Computed values

DFT-r2SCAN predicts that Co2As (P-62m) has a mean Bader atomic volume of cobalt of 10.7 Å^3 and a mean Bader atomic volume of arsenic of 14.9 Å^3.